Simulation summary

formula; space group; system; theory; remark; axial hyperfine parameter b of ⁹¹Zr (defined by A∥ = a + 2b) [MHz]
baddeleyite (zirconium(IV) oxide); -; Sr atom occupying a Zr lattice site complexed with a Cl atom occupying an O lattice site, charge -2, spin 1/2, on the O site with 3 Zr at a mean 2.09 Å, about C1 symmetry, nucleus: Zr with 6 O at 2.03 to 2.30 Å and 1 Cl at 2.49 Å, with the most spin; r2SCAN on HSE06 geometries; "hardly checked against measurements for such a metal; the orbital term is left out, and may be large; the isotropic part lacks core polarization; in a test radical the isotropic part was over 25% off the all-electron value"; 8.18
hafnium zirconate (HfZrO4); Pc; H at an interstitial site complexed with a Ta atom occupying a Hf lattice site, polar orthorhombic phase, Hf and Zr in alternate (001) planes, charge +1, spin 1/2, about C1 symmetry, nucleus: Zr with 7 O at 2.04 to 2.25 Å, 3.46 Å from the atom with the most spin; PBEsol on HSE06 geometries; "hardly checked against measurements for such a metal; this charge is never the stable one; the isotropic part lacks core polarization"; -0.62